Calculated properties

Within r²SCAN, an O atom (bonded to 1 In, 1 Ga and 1 Zn; 2.89 Å from the defect) at interstitial H (charge +1; as a hydroxyl; nearest metals Zn at 2.4 Å, Ga at 2.5 Å, Ga at 2.6 Å, In at 2.8 Å and In at 3.0 Å) in low-density a-InGaZnO₄ model with ρ = 4.75 g·cm⁻³ (remark: such values missed their lab check; a learned potential made the glass; includes a lasting rearrangement of the glass) is found to have a ¹⁷O NMR quadrupolar coupling parameter C_Q of 5.69 MHz and a quadrupolar asymmetry of 0.32. The band of the bend of SiH bonded to B and two Si (mixed with the wag of BH2 bonded to two Si; the lower in wavenumber of 2 such; one mode per cell) at the reacting site after the step BH3(g) + H* → BH2* + H2(g) (at a surface Si atom) on H-terminated Si(001)-(2×1) (2.4 nm² cell) was studied in GGA-PBEsol (remark: the product may have lower forms), where its band position (harmonic approximation) equals 529 cm^-1. Within DD-PBE0 on HSE06 geometries, a nitrogen dopant on an oxygen site in alpha-quartz silicon dioxide [P3₂21] (charge +1, spin 1, about C1 symmetry, nucleus: Si with 3 O at 1.58 to 1.59 Å and 1 N at 1.81 Å, 1.81 Å from the atom with the most spin) (remark: HSE06, which gave the structure, may spread the hole too far) is found to have a spin density integrated over the atom's Voronoi cell of -0.007 electrons.